First-principles data

Compound, Space group, System, experiment, Functional, Remark, Result
dolomite-type SrMgC2O6, -, -, -, HSE06, -, calculated width of the largest electronic gap close to E_F 7.101 eV; calculated energy of the lowest unoccupied state relative to the highest occupied state 7.101 eV
LiCu3MnSe4, P-43m, "Cr substituting for Mn, 1 in 4", -, PBEsol, -, DOS within ~0.4 eV of E_F 0.411 states/eV per atom; degree of spin polarisation around E_F 85.36 %; total spin magnetic moment of the cell 11 μ_B; largest local magnetic moment (spin contribution) 3.206 μ_B
CrRh3(11-20), P-6m2, 4.0 Å film, -, HSE03, -, E_vac − E_F 4.13 eV
MgSc2Zn, P4/mmm, -, -, PET-OMAD-S (machine-learned potential), without LO-TO splitting, highest-frequency Γ mode without LO–TO splitting 250 cm⁻¹
Cs3KHf4Te8, R3m, -, -, LDA, -, DOS within ~0.4 eV of E_F 0.511 states/eV per atom
CaAg2S2, P-3m1, -, -, PBEsol0, -, calculated width of the largest electronic gap close to E_F 2.475 eV; calculated energy of the lowest unoccupied state relative to the highest occupied state 2.475 eV
Zr2TiSn2Se10, P3m1, "neutral tin antisite on the zirconium site (Sn_Zr) (site 1 of 2), 45-atom cell, from the pure elements", -, BEEF-vdW, doubtful: it includes the strain energy of another functional's geometry, E_form 3.65 eV
Pt7Ni2(11-20), P-31m, 9.4 Å film, -, PBEsol, -, DOS within ~0.2 eV of E_F 1.660 states/eV per atom; degree of spin polarisation around E_F -32.04 %; largest local magnetic moment (spin contribution) 0.848 μ_B
Sc4FeRuPd2, P4/mmm, -, -, WC, doubtful: it includes the strain energy of another functional's geometry, mixing energy relative to Sc2RuPd and Sc2FePd in the P4/mmm structure 5.289 meV atom⁻¹
PtSeTe(0 1 0), P21/m, 9.8 Å film, -, LDA, -, E_vac − E_F 5.20 eV
ScZn2SbO6, R3, -, -, r2SCAN, -, lattice constant a 5.231 angstrom; unit cell dimension c 14.04 angstrom
La3GeN(1 0 0), P4/mbm, 7.0 Å film, -, r2SCAN, -, E_vac − E_F 2.53 eV
Ge2Te2S(1 0 0), Cmc21, 5.8 Å film, -, r2SCAN, -, DOS within ~0.2 eV of E_F 0.393 states/eV per atom
Sc2Zr3Zn2, R3m, "(11-20) surface, 9.5 Å film", -, r2SCAN, -, nearest-neighbor distance averaged over all atoms 2.818 angstrom; distance between the top and bottom atomic planes of the slab 8.216 angstrom; separation of the closest pair of atoms 2.719 angstrom
LaCuIn3, I4mm, "(100) surface, 9.0 Å film", -, GAM, doubtful, DOS within ~0.2 eV of E_F 0.744 states/eV per atom
beta-magnesium silicide, -, "arsenic-on-magnesium substitution (As_Mg), 1 in 32", "undoped Mg2Si (antifluorite, Fm-3m): band gap 0.77 eV (0 K, indirect)", HSE06, -, calculated width of the largest electronic gap close to E_F 0.474 eV; calculated energy of the lowest unoccupied state relative to the highest occupied state 0.000 eV